Calculated properties

BaAc$_2$ZnTe$_5$ (space group I4/mcm) was studied in HSE, where its theoretical band gap equals 1.2 eV.
The (110) facet of ZnGaAlGeN$_4$ (space group I$\bar{4}$) was studied in r²SCAN, where its surface energy equals 2.1 J/m².
The (010) facet of CaNi$_3$O$_5$ (space group P2$_1$/m) was studied in r²SCAN, where its surface energy equals 1.5 J/m².
MnSc$_4$Zr$_3$N$_8$ (space group R$\bar{3}$m) was studied in r²SCAN, where its magnetic moment equals 0.0 μB per atom.
Within r²SCAN, SmNiB$_4$ (space group I4/mmm) is found to have a phonon-limited resistivity at 300 K along the best direction in r2SCAN of 31.82 μΩ cm, a ratio of the highest to the lowest resistivity by direction in r2SCAN of 1.11, a phonon-limited resistivity at 77 K by Ziman's formula in r2SCAN of 2.53 μΩ cm, a rise of the phonon-limited resistivity with temperature at 300 K of 0.494 % per K, a Drude lifetime of the electrons at 300 K in r2SCAN of 18.3 fs and a plasma energy in r2SCAN of 2.80 eV.
Rb$_4$Au$_3$Br (space group Im$\bar{3}$m) was studied in r²SCAN, where its density equals 6.00 g/cm³ and its energy above competing phases equals 32 meV/atom.
Within HSE, SrLaVO$_5$ (space group P2$_1$/c) is found to have a theoretical band gap of 4.5 eV.
Within r²SCAN+rVV10, the (211) facet of NF$_3$ (nitrogen trifluoride) (space group I$\bar{4}$3d) is found to have a surface energy of 0.1 J/m².